Computed values

[DFT-r2SCAN] NbFeGe (P4/nmm): shear modulus of elasticity = 78 GPa, tensile modulus = 205 GPa
[r2SCAN+U] Na3HfWO5 (C2/m): shear modulus of elasticity = 56 GPa, tensile modulus = 142 GPa
[DFT-r2SCAN] MgBe8C3N2 (P-3m1): shear modulus of elasticity = 210 GPa, tensile modulus = 467 GPa
[DFT-r2SCAN] Fe2Rh3Si (P2/m): shear modulus of elasticity = 104 GPa, tensile modulus = 270 GPa
[DFT-r2SCAN] Mn4ZnGa3 (P4/mmm): shear modulus of elasticity = 62 GPa, tensile modulus = 153 GPa
[r2SCAN+rVV10] Bi2Sb2TeSe5 (P21/m): shear modulus of elasticity = 12 GPa, tensile modulus = 33 GPa
[DFT-r2SCAN] Y2CoNi9 (Pmma): shear modulus of elasticity = 74 GPa, tensile modulus = 192 GPa
[r2SCAN+U] iron(III) fluoride (P2221): shear modulus of elasticity = 41 GPa, tensile modulus = 108 GPa
[DFT-PBEsol] Hf2Fe2BeSiH2 (C2/m): shear modulus of elasticity = 73 GPa, tensile modulus = 192 GPa
[DFT-r2SCAN] Ba3Zr2O6 (I4/mmm): shear modulus of elasticity = 61 GPa, tensile modulus = 152 GPa
[r2SCAN+rVV10] Mg4Te3S (Pmm2): shear modulus of elasticity = 15 GPa, tensile modulus = 40 GPa
[DFT-r2SCAN] Fe4CoBe2Si (I4/mcm): shear modulus of elasticity = 93 GPa, tensile modulus = 235 GPa
[DFT-r2SCAN] GdY3RuI5 (Aem2): shear modulus of elasticity = 14 GPa, tensile modulus = 35 GPa
[DFT-r2SCAN] Al3O4(OH) (Cc): shear modulus of elasticity = 159 GPa, tensile modulus = 387 GPa
[r2SCAN+rVV10] Bi4Fe2O9 (C2): shear modulus of elasticity = 29 GPa, tensile modulus = 74 GPa
[r2SCAN+rVV10] thallium(I) telluride (P63/mmc): shear modulus of elasticity = 7 GPa, tensile modulus = 19 GPa
[DFT-r2SCAN] Mn5PdPt4 (P4/m): shear modulus of elasticity = 90 GPa, tensile modulus = 230 GPa
[DFT-r2SCAN] Mn2FeGa7N10 (P-4m2): shear modulus of elasticity = 87 GPa, tensile modulus = 227 GPa
[DFT-r2SCAN] KBaFeRu3As4 (Pmm2): shear modulus of elasticity = 28 GPa, tensile modulus = 73 GPa
[DFT-r2SCAN] FePd3Al4 (Im-3m): shear modulus of elasticity = 72 GPa, tensile modulus = 188 GPa
[DFT-r2SCAN] Ti2FeNi3ZnSn (R3m): shear modulus of elasticity = 53 GPa, tensile modulus = 143 GPa
[r2SCAN+rVV10] TiMoO4F2 (Pc): shear modulus of elasticity = 46 GPa, tensile modulus = 99 GPa
[r2SCAN+rVV10] Ga4GeSb2Se (I-42m): shear modulus of elasticity = 35 GPa, tensile modulus = 87 GPa
[r2SCAN+U] CrSi2O5 (C2/m): shear modulus of elasticity = 36 GPa, tensile modulus = 95 GPa
[DFT-r2SCAN] boron subarsenide (Cmcm): shear modulus of elasticity = 181 GPa, tensile modulus = 413 GPa
[DFT-PBEsol] ScCoNiSn (F-43m): shear modulus of elasticity = 64 GPa, tensile modulus = 166 GPa
[r2SCAN+U+rVV10] CuFe2O2F4 (P42/mnm): shear modulus of elasticity = 55 GPa, tensile modulus = 149 GPa
[r2SCAN+rVV10] dicalcium silicide (P4/n): shear modulus of elasticity = 23 GPa, tensile modulus = 57 GPa
[DFT-r2SCAN] nickel(III) oxide (R-3c): shear modulus of elasticity = 86.5 GPa, tensile modulus = 231 GPa
[DFT-r2SCAN] Fe8Rh3Pd (I4/mmm): shear modulus of elasticity = 86 GPa, tensile modulus = 224 GPa
[r2SCAN+U+rVV10] K2Fe2O(BO3)2 (P321): shear modulus of elasticity = 17 GPa, tensile modulus = 47 GPa
[r2SCAN+U] Li2FeF4 (C2/m): shear modulus of elasticity = 23 GPa, tensile modulus = 58 GPa